Calculated properties

Calculations on the reaction N-H* + AlMeCl2 → N-AlCl2* + CH4 (first ligand exchange) on β-Si3N4(0001) with 6.0 NH2 and 6.0 NH per nm² (1.50 nm² cell) with transition-state theory on HSE06-D3(BJ)//r2SCAN+rVV10 with a CCSD(T) cluster correction (remark: r2SCAN+rVV10 missed its lab check on barriers) yield a common logarithm of the rate coefficient in s⁻¹ for reaction from the adsorbed state at T = 100 °C of -9.4, a common logarithm of the rate coefficient in s⁻¹ for reaction from the adsorbed state at T = 200 °C of -4.6, a common logarithm of the rate coefficient in s⁻¹ for reaction from the adsorbed state at T = 300 °C of -1.4 and a common logarithm of the rate coefficient in s⁻¹ for reaction from the adsorbed state at T = 400 °C of 0.8. With r2SCAN, we obtain for copper dialuminide (I4/mcm) (C16 structure, (110)[001] shear, all other stress components relaxed) a change in volume when sheared to 1.4% strain of 0.0 %, a change in volume when sheared to 3.5% strain of 0.1 %, a change in volume when sheared to 7% strain of 0.2 %, a change in volume when sheared to 10.5% strain of 0.5 %, a change in volume when sheared to 14% strain of 1.0 % and a change in volume when sheared to 17.5% strain of 1.5 %. Calculations on an O atom (neighbours Ga at 2.07 Å (which has 4 O), In at 2.16 Å (4 O), In at 2.18 Å (5 O), Zn at 2.18 Å (5 O); 2.15 Å from the defect) at an O vacancy (charge 0; the missing O was bonded to 2 In and 1 Ga; nearest metals In at 1.6 Å, Ga at 1.7 Å, In at 2.4 Å, Zn at 3.3 Å and In at 3.6 Å) in amorphous mixed oxide of indium, gallium and zinc in the atomic proportions 5:1:6 with HSE06 on r2SCAN geometries (remark: such values missed their lab check; a learned potential made the glass; it may ionize in a larger cell) yield a ¹⁷O quadrupole coupling constant (C_Q) of -2.50 MHz and an EFG tensor asymmetry of 0.79. Calculations on gaseous InMe2(NMe2) (name: (dimethylamido)dimethylindium) with binary-encounter-Bethe (BEB) theory on G0W0 levels//ωB97X-D3(BJ) (remark: not checked against measurements) yield an electron-impact ionisation rate coefficient for Maxwellian electrons at kT = 2 eV of 8.1e-16 m³/s, an electron-impact ionisation rate coefficient for Maxwellian electrons at kT = 3 eV of 5.3e-15 m³/s, an electron-impact ionisation rate coefficient for Maxwellian electrons at kT = 5 eV of 3e-14 m³/s and an electron-impact ionisation rate coefficient for Maxwellian electrons at kT = 10 eV of 1.5e-13 m³/s. With r2SCAN on r2SCAN+rVV10 geometries, we obtain for a Si atom (bonded to 4 H) of intact adsorbed SiH4 on surface-fluorinated monoclinic HfO₂(001) bearing 7.6 bridging fluorine atoms per square nanometer (adsorbed at a surface density of 0.95 × 10¹⁴ per cm²) (remark: one of several forms of this termination; the surface is metastable, as it has a lower form) a Bader charge on Si in the ground state of 2.60 e, an atoms-in-molecules (AIM) charge on Si with the core vacancy present and its charge counted of 1.77 e and a change in adsorbate Bader electron population from the ground state to the core-hole state (overestimates electron transfer) of 0.12. Calculations on a single Cr atom adsorbed on Al(100) with r2SCAN+rVV10 (remark: this method missed its lab check on barriers) yield a hopping barrier along the easiest diffusion direction of 0.672 eV and an activation barrier for atomic exchange between the adatom and the surface layer of 0.435 eV. With HSE06 ΔSCF on r2SCAN geometries, we obtain for substitutional Zr on the La site complexed with substitutional F on the O site in A-type lanthanum(III) oxide (charge +2, on the O site with 6 La at 2.73 Å, atom: Zr with 5 O at 2.04 to 2.17 Å, part of the defect) (remark: such values missed their lab check, which had only other elements) a Zr 3d core-level binding energy shift relative to substitutional Zr on the La site in charge state +1 of 0.03 eV. With harmonic transition-state theory on r2SCAN+rVV10//rev-vdW-DF2, we obtain for the elementary step Si₃H₈* → SiH₃SiHSiH₃* + H* on the Si termination of NbSi₂(101̄2) at 5.2 nm⁻² I precoverage (A = 1.53 nm²) (remark: the same calculation in rev-vdW-DF2 missed its lab check on clean surfaces' barriers; the layer rearranges into a higher form than its reference, and a lower one may exist; any barrier to entering the layer is left out) a log10 of the reactive sticking coefficient at 300 °C, neglecting site blocking by the layer of -4.1.